ScInO3(11-20) [No. 148], 10.7 Å slab; DFT (LDA); electron affinity (EA) 4.53 eV
CdZnS2 [No. 115], Al_Cd, site fraction 1/8; DFT-r2SCAN; calculated widest band gap in the vicinity of the Fermi level 1.971 eV; calculated E_LUMO − E_HOMO 0.000 eV